Formula, Symmetry, Case, Functional, Result
Au3 Cs3 I3 K1 Rb2, Cm, -, DFT (r2SCAN), mean atomic volume 49 Å³ per atom
Ag3 Au1 Se1 Te1, R3, -1.6% biaxial strain parallel to (0001), revTPSS, calculated E_g^dir 0.580 eV